Simulation summary

1. aqueous-phase Si–O bond scission in the SiO2 cluster model Si(OH)F2-OSi(OH)3 by HF in the presence of H3PO4, 3 further explicit waters, etchant at 1 mol/L, its parts already together, an alternative to the lowest path found, associative path: ωB97M-V/C-PCM//B3LYP-D4 (remark: this method missed its lab check) activation free energy at 25 °C (largest rise from the reactants or any earlier minimum) 54.1 kJ/mol
2. gaseous MgCl(OSiMe3), name: chloro(trimethylsiloxo)magnesium: binary-encounter-Bethe (BEB) theory on Hartree-Fock orbitals with an ωB97M-V threshold (remark: this method missed its lab check) σ_max (total electron-impact ionization) 19.0 Å²
3. amorphous In-Ga-Zn oxide (In:Ga:Zn = 5:1:3), O atom (bonded to 2 In and 1 Ga; 3.39 Å from the defect) at an O vacancy (charge +2; the missing O was bonded to 2 In and 2 Zn; nearest metals In at 2.3 Å, In at 2.5 Å, Zn at 2.5 Å, Zn at 2.7 Å and Zn at 2.8 Å): LAK on r2SCAN geometries (remark: such values missed their lab check; a learned potential made the glass; includes a lasting rearrangement of the glass) nuclear quadrupole coupling constant C_Q of ¹⁷O 3.74 MHz
4. clean NiAl(110) surface, ordered monolayer of the phosphonic acid C11H26NO3P (R-PO(OH)2 → RPO3H* + ½ H2, R = 11-aminoundecyl), 4.33 molecules per nm², 1 per cell: rev-vdW-DF2 (remark: this kind of calculation missed its lab check; such tilts were far too large) tail tilt angle θ from the surface normal 38 deg